Simulation summary

## (110) face of rutile SnO2 without adsorbates, ligand transfer O* + Hacac → O-H* + acac*, which hands acac to a top Sn atom (originally bonded to 5 O), 1.29 nm² slab cell
r2SCAN+rVV10 results
remark: sensitive to the slab's thickness
length of the new O-Sn bond in the product: 2.06 Å
length of the new H-O bond in the product: 0.97 Å